{"formula": "m-HfO₂(-111)-supported Nb_5 cluster (bare support)", "case": "lowest total energy among the structures sampled, no cluster-surface reaction", "xc": "PBEsol", "remark": "the same calculation in r2SCAN+rVV10 missed its lab check; the program warned about an electronic state", "Eb/n relative to isolated gas-phase atoms (positive = bound) [eV]": 5.71}
{"formula": "a 2-atom Sn cluster on monolayer 1T-PtSe2", "case": "lowest form found, unreacted with the surface", "xc": "PBEsol", "remark": "the same calculation in r2SCAN+rVV10 missed its lab check; the program warned about an electronic state", "Eb/n relative to isolated gas-phase atoms (positive = bound) [eV]": 2.37}
{"formula": "2-atom Fe cluster on the bare GaN(10-10) surface", "case": "lowest total energy among the structures sampled, no cluster-surface reaction", "xc": "HSE06+D3(BJ)//r²SCAN+rVV10", "remark": "the same calculation in r2SCAN+rVV10 missed its lab check", "Eb/n relative to isolated gas-phase atoms (positive = bound) [eV]": 2.40}
{"formula": "niobium cluster of 4 atoms on Ru(0001) precovered with a complete H layer in fcc threefold hollows", "case": "lowest total energy among the structures sampled, no cluster-surface reaction", "xc": "PBEsol", "remark": "the same calculation in r2SCAN+rVV10 missed its lab check; a larger cell may hold a lower, longer shape; rests on an intact structure that is metastable against reacting with the surface; the program warned about an electronic state", "Eb/n relative to isolated gas-phase atoms (positive = bound) [eV]": 6.16}
{"formula": "cluster of 2 Sn atoms on a WS₂ monolayer", "case": "lowest total energy among the structures sampled, no cluster-surface reaction", "xc": "rev-vdW-DF2", "remark": "the same calculation in r2SCAN+rVV10 missed its lab check; the program warned about an electronic state", "Eb/n relative to isolated gas-phase atoms (positive = bound) [eV]": 1.92}
{"formula": "Mn 3-atom cluster on dimerized Si(100)-(2×1) carrying a single H on every dimer atom", "case": "lowest-energy structure found, surface reactions included", "xc": "r²SCAN+rVV10", "remark": "this method missed its lab check; it reacts with the surface, and a lower structure may well be missing", "Eb/n relative to isolated gas-phase atoms (positive = bound) [eV]": 2.23}
{"formula": "Sn4 on θ-TaN(0001) terminated by a full NH layer in place of the next N", "case": "lowest total energy among the structures sampled, no cluster-surface reaction", "xc": "PBEsol", "remark": "the same calculation in r2SCAN+rVV10 missed its lab check; the program warned about an electronic state; an idealized termination", "Eb/n relative to isolated gas-phase atoms (positive = bound) [eV]": 2.69}
{"formula": "a 3-atom Nb cluster on bare α-Al2O3(0001)", "case": "lowest form found, unreacted with the surface", "xc": "PBEsol", "remark": "the same calculation in r2SCAN+rVV10 missed its lab check; a much lower form may have been missed; the program warned about an electronic state; the heaped form may be barely stable, or a saddle", "Eb/n relative to isolated gas-phase atoms (positive = bound) [eV]": 5.24}
{"formula": "Co 3-atom cluster on dimerized Ge(100)-(2×1) carrying a single H on every dimer atom", "case": "lowest-energy structure found, surface reactions included", "xc": "r²SCAN+rVV10", "remark": "this method missed its lab check; an atom lies within the surface; it reacts with the surface, and a lower structure may well be missing", "Eb/n relative to isolated gas-phase atoms (positive = bound) [eV]": 3.41}
{"formula": "a 4-atom Nb cluster on bare tetragonal W2N(001), of the β-Mo2N type", "case": "lowest form found, unreacted with the surface", "xc": "PBEsol", "remark": "the same calculation in r2SCAN+rVV10 missed its lab check; rests on an intact structure that is metastable against reacting with the surface; the program warned about an electronic state; the surface is metastable, as it has a lower form", "Eb/n relative to isolated gas-phase atoms (positive = bound) [eV]": 7.11}
{"formula": "Bi_3 adsorbed on 4H-SiC(0001) precovered with 1 ML of H (one atop each topmost Si)", "case": "lowest total energy among the structures sampled, no cluster-surface reaction", "xc": "rev-vdW-DF2", "remark": "the same calculation in r2SCAN+rVV10 missed its lab check", "Eb/n relative to isolated gas-phase atoms (positive = bound) [eV]": 1.87}